DFT results

1. hydroxylated α-Al2O3(0001), with 15.3 bridging OH per nm², O atom (in C2H6AlO3; bonded to C and O; accepting an H bond from O) of the adsorbed product of the step O-AlMe2* + O3 → O-AlMe(CH2-OOOH)* (earlier: AlMe3 monomer binds at O-H and loses Me as CH4), coverage 0.73 per nm²: r2SCAN ΔSCF on r2SCAN+rVV10 geometries (remark: not checked against measurements; the product may have lower forms; less sure, as electrons probably drifted into a level that the hole pulls down) O 1s binding energy shift relative to O bonded to O in gas-phase O3 -4.27 eV, ΔBE_final-state(O 1s) relative to O bonded to O in O3(g) -1.99 eV
2. substitutional O on the Sn site in freestanding SnO monolayer: rev-vdW-DF2 (remark: the same atoms are lower as another defect; such values missed their lab check) transition level ε(0/+) measured from the VBM -0.18 eV, transition level ε(0/+) measured down from the CBM 3.23 eV, position of the +1/0 defect transition level relative to E_vac -5.77 eV, transition level ε(-/0) measured from the VBM 0.94 eV, transition level ε(-/0) measured down from the CBM 2.11 eV, position of the 0/-1 defect transition level relative to E_vac -4.64 eV
3. polar orthorhombic HfO2 (space group 29) with cation-site Y at 18.8% and compensating O vacancies on 4.69% of the O sublattice, at zero stress, single quasirandom Hf26Y6O61 supercell without domain walls, tensor axes: 1 long axis, 3 along P (P = 0 in fluorite): DFT-r2SCAN (remark: not checked against measurements; the polar phase is strongly distorted) piezoelectric modulus d33 -0.4 pm/V, piezoelectric modulus d31 0.8 pm/V, piezoelectric modulus d32 -0.6 pm/V, piezoelectric modulus d15 3.7 pm/V, piezoelectric modulus d24 8.8 pm/V, effective piezoelectric coefficient d33,f of a clamped film along c -0.29 pm/V
4. single interstitial Cu atom in a-Si3N4, lowest-energy site per supercell, averaged over supercells: HSE06 on r2SCAN geometries (remark: not checked against measurements; a learned potential made the glass; the guest binds to a flaw of the glass in some cells; a charge between them is left out, as it didn't stay on the guest) transition level ε(-/+) measured from the VBM 2.57 eV
5. monoclinic HfO2 (P21/c, monoclinic), Co substitutional on Hf, charge +1, spin 1, about C1 symmetry, nucleus: Co with 6 O at 1.83 to 2.06 Å, part of the defect and with the most spin: DD-PBE0 on HSE06 geometries (remark: a lower, rearranged state exists; the ground state is unsure) atomic spin population (Voronoi partitioning) 1.195 electrons
6. transition structure for formation of AlHCl2 and SiH3SiH2Cl via gas-phase ligand exchange of AlCl3 with Si2H6, singlet pathway: ωB97X-D3(BJ) length of the forming Si–Cl bond 2.40 angstrom, Si–Cl Mayer bond order (forming bond) 0.56
7. the reactant complex of the gas-phase abstraction Ir(MeCp)(chd) + O → Ir(cyclo[C(CH2)CHCHCHCH])(chd) + OH, triplet; chd: 1,3-cyclohexadiene: ωB97X-D3(BJ) S − S(separated reactants) at 298 K and 1 bar -113.2 J/(mol K), bond length d_Ir–O of the additional bond between the two reacting species 1.79 angstrom, Mayer bond order of the additional Ir–O bond between the two reactants 1.47, net charge of the first reactant fragment from Hirshfeld population analysis 0.29 e, fragment spin population of reactant 1 1.24
8. gas-phase MoO2Cl2···AlH3 adduct formed prior to ligand exchange to MoH(O)2Cl and AlH2Cl, in the singlet electronic state: PBE0-D3(BJ)//ωB97X-D3(BJ) (remark: not checked against measurements) ΔH_298 with respect to the isolated reactants -117.2 kJ mol⁻¹
9. Ga2O3 (C2/m, monoclinic), monoclinic β-gallia structure, b < c < a, β = 104°, isotropic in-plane tensile strain in (001), stress-free along the normal: RPBE average in-plane true stress at 0.8% biaxial strain 2.41 GPa, average in-plane true stress at 2% biaxial strain 5.90 GPa, average in-plane true stress at 4% biaxial strain 11.2 GPa
10. Mo(C6H6)2(g) + 3 (CH3)3CNH2(g) → Mo(s) + 3 CH3CN(g) + 9 C2H4(g): ωB97M(2) with measured sublimation enthalpies (remark: the same calculation in ωB97M-V missed its lab check) enthalpy change of the reaction at 298 K 8.41 eV
11. gaseous GeF2I2, name: difluorodiiodogermane: ωB97M-V without VV10//ωB97X-D3(BJ) μ 2.27 D
12. adsorbed CH4 on Si-terminated NbSi2(10-12): optB88-vdW//rev-vdW-DF2 (remark: the same calculation in rev-vdW-DF2 missed its lab check) adsorption energy (negative values indicate binding) -0.18 eV
13. the gas-phase dissociative electron attachment e⁻ + Co(O)H → CoH⁻ + O: B2GP-PLYP-D3(BJ)//ωB97X-D3(BJ) (remark: not checked against measurements; a ground state's spin is unsure) thermochemical threshold E_th(0 K) 3.93 eV
14. CH3OH* fragmentation step giving CH3* + OH* on an Ir(211) slab: optB88-vdW//rev-vdW-DF2 (remark: the same calculation in rev-vdW-DF2 missed its lab check) barrier height from the adsorbed reactant to the transition state 1.44 eV, E_a,app (from the gas-phase reactant) 0.51 eV
15. CH3N(CH3)CH2CHN(CH3)CH3(ads) → CH3N(CH3)CHCHN(CH3)CH3(ads) + H(ads) on Ni-terminated δ-Ni2Si(100) (axes b < a < c): harmonic transition-state theory on r2SCAN+rVV10//rev-vdW-DF2 (remark: the same calculation in rev-vdW-DF2 missed its lab check on barriers) lg(k_fwd/s⁻¹) at 200 °C 4.6, lg(k_fwd/s⁻¹) at 300 °C 6.2, lg(k_fwd/s⁻¹) at 400 °C 7.4, log10 k_b (s⁻¹ per site, unit coverages) at 300 °C 6.2
16. YCuAl (P-62m, hexagonal), r2SCAN-relaxed structure: PBEsol + Boltzmann transport with a constant mean free path (remark: not checked against measurements) relative resistivity change in a transverse magnetic field (orbital effect, averaged over three axes, B times mean free path of 100 T nm) 2.7 %, relative resistivity change in a transverse magnetic field (orbital effect, averaged over three axes, B times mean free path of 1000 T nm) 51 %, longitudinal orbital magnetoresistance Δρ/ρ at Bℓ = 100 T nm, averaged over three axes 1.2 %, longitudinal orbital magnetoresistance Δρ/ρ at Bℓ = 1000 T nm, averaged over three axes 20 %
17. β-Si3N4(0001) termination carrying 6.0 NH2 + 6.0 NH per nm², N atom (in C3H9AlNO; bonded to 2 H and Al) of the adsorbed product of the step N-AlMe(OiPr)* + NH3 → N-Al(NH2)(OiPr)* + CH4 (earlier: AlMe2(OiPr) monomer binds at N-H and loses Me as CH4), adsorbate coverage of 0.67 per nm²: PBEsol ΔSCF on r2SCAN+rVV10 geometries (remark: not checked against measurements; the product may have lower forms) ΔE_B(N 1s) relative to N bound to 3 H in NH3(g) -3.98 eV
18. 4H-SiC, Au substitutional on Si, at the h site of Si, total magnetic moment 1 μ_B for q = -2 and 0 μ_B for q = -3: HISS (remark: this method missed its lab check) transition level ε(3-/2-) measured from the VBM 2.99 eV, transition level ε(3-/2-) measured down from the CBM 0.69 eV
19. low-cristobalite SiO2(101) with 4.9 single silanol groups per square nanometre, reaction O-Si(nPr)(OMe)2* + H2O → O-Si(nPr)(OH)(OMe)* + MeOH (co-reactant's ligand exchange; following O-H* + Si(nPr)(OMe)3 → O-Si(nPr)(OMe)2* + MeOH; the grafted Si is bonded to one O of the surface), surface supercell of 1.63 nm²: rev-vdW-DF2//r2SCAN+rVV10 (remark: not checked against measurements) adsorption energy of the reactant before it reacts (negative values mean binding) -0.69 eV, overall reaction energy, from separated reactants to separated products 0.17 eV, reaction energy from separated reactants to separated products, best site found -0.02 eV, E_rxn with the gaseous product still adsorbed, relative to the separated reactants -0.40 eV, energy needed to release the adsorbed product into the gas phase 0.56 eV
20. Sc3MgRu2 (P4/mmm, tetragonal): DFT-HSE06 (remark: not checked against measurements) specific Sharvin conductance, (001) plane 0.555 ×10¹⁵ S/m², specific Sharvin conductance, (100) plane 0.521 ×10¹⁵ S/m², specific Sharvin conductance, (110) plane 0.591 ×10¹⁵ S/m², specific Sharvin conductance, (101) plane 0.566 ×10¹⁵ S/m², specific Sharvin conductance, (111) plane 0.603 ×10¹⁵ S/m², ballistic conductance per area, mean over all planes 0.602 ×10¹⁵ S/m²
21. gas-phase reaction CaEt2 → CaHEt + C2H4: ωB97M(2)//PBE0-D3(BJ) (remark: not checked against measurements; the saddle lies below the separated products) single-step enthalpy barrier at 298 K 77.1 kJ mol⁻¹
22. electron-induced loss of a singly charged hydrogen cation from gas-phase SiHI2 leaving neutral SiI2 and 2 free electrons: B2GP-PLYP-D3(BJ)//ωB97X-D3(BJ) (remark: not checked against measurements) thermochemical threshold E_th(0 K) 15.66 eV
23. gas-phase dissociation GeMe3(NEtMe)⁺ → GeMe2(NEtMe) + CH3⁺: ωB97M-V//ωB97X-D3(BJ) (remark: not checked against measurements) ΔE of dissociation at 0 K 5.89 eV
24. *SiClI2 → *SiI2 + *Cl on C54-TiSi2(111) (Si-terminated): rev-vdW-DF2 (remark: not checked against measurements) ΔE_r (each adsorbed species calculated separately) 0.05 eV
25. gaseous In(OMe)2, name: dimethoxoindium: ωB97X-D3(BJ) zero-point energy E_ZP 2.232 eV
26. antipolar orthorhombic (Pbca) Hf0.5Zr0.5O2 with La on 12.5% of the cation sites, Ge on 6.25% of the cation sites and compensating vacancies on 3.12% of the O sites, stress-free, one quasi-random Hf13Zr13La4Ge2O62 cell: r2SCAN+rVV10 effective coordination number of La 7.2, average bond length of La 2.438 angstrom, effective coordination number of Hf 6.5, average bond length of Hf 2.127 angstrom, effective coordination number of Zr 6.4, average bond length of Zr 2.139 angstrom
27. CCHCC* dissociation into CCHC* and C* on Rh(211): harmonic transition-state theory on optB88-vdW//rev-vdW-DF2 (remark: the same calculation in rev-vdW-DF2 missed its lab check on barriers) lg(k_fwd/s⁻¹) at 200 °C 3.4, lg(k_fwd/s⁻¹) at 300 °C 5.2, lg(k_fwd/s⁻¹) at 400 °C 6.4, log10 k_b (s⁻¹ per site, unit coverages) at 300 °C 0.1
28. LaPtSi2 (Cmcm, orthorhombic), structure optimized with r2SCAN, axes chosen so that b > a > c: HSE06 + Boltzmann transport with a constant mean free path (remark: the same calculation in r2SCAN missed its lab check; so anisotropic that a polycrystal's value can lie far from the mean) ordinary R_H (B ∥ a, B → 0, 295 K) 4.38 ×10⁻¹⁰ m³/C, low-field Hall coefficient R_0 for H ∥ b at T = 295 K 1.64 ×10⁻¹⁰ m³/C, low-field ordinary R_H (295 K, H ∥ c) 3.84 ×10⁻¹⁰ m³/C, orientation-averaged normal Hall coefficient at 295 K (low field, negative for n-type conduction) 3.29 ×10⁻¹⁰ m³/C
29. IrSi (Pnma, orthorhombic), V_IrV_Si: DFT-r2SCAN (remark: not checked against measurements; the perfect crystal would probably distort at 0 K; a lower path may exist; the crystal distorts easily, so it may depend on the cell) migration volume along a -4.1 Å3, Vineyard attempt frequency along a 58 THz, magnitude of the imaginary frequency at the saddle point for migration along a 3.9 THz
30. amorphous-phase InGaZnO4, O atom (bonded to 1 In, 1 Ga and 1 Zn at 1.79 to 2.16 Å), quenched, defect-free, sample ID 5: LAK on r2SCAN geometries (remark: such values missed their lab check; a learned potential made the glass) ¹⁷O quadrupolar coupling constant C_Q 4.50 MHz
31. amorphous oxide of In and Ga in the atomic ratio 1:5, O atom (bonded to 1 In and 2 Ga at 1.83 to 2.18 Å), quenched, defect-free, sample ID 1: r2SCAN with semicore states (remark: such values missed their lab check; a learned potential made the glass) ¹⁷O quadrupolar coupling constant C_Q 3.78 MHz
32. the reaction tmeda* + O* → CH3N(CH3)CH2CHN(CH3)CH3* + OH* on Ni(111), tmeda: tetramethylethylenediamine: harmonic transition-state theory on optB88-vdW//rev-vdW-DF2 (remark: the same calculation in rev-vdW-DF2 missed its lab check on barriers) log10 k_fwd (s⁻¹ per site, unit coverages) at 200 °C -1.3, log10 k_fwd (s⁻¹ per site, unit coverages) at 300 °C 1.2, log10 k_fwd (s⁻¹ per site, unit coverages) at 400 °C 2.9, log10 k_b (s⁻¹ per site, unit coverages) at 300 °C 1.1